{"formula": "amorphous InGaZnO4", "case": "Zn atom (bonded to 3 O; to 5 O without the defect; 1.78 Å from the defect) at an O vacancy (charge 0; the missing O was bonded to 1 Ga and 2 Zn; nearest metals Zn at 1.6 Å, Ga at 1.7 Å, Zn at 1.8 Å, Zn at 2.7 Å and Zn at 3.3 Å)", "xc": "HSE06 on r2SCAN geometries", "remark": "such values missed their lab check; a learned potential made the glass", "quadrupole coupling C_Q of ⁶⁷Zn [MHz]": -22.7}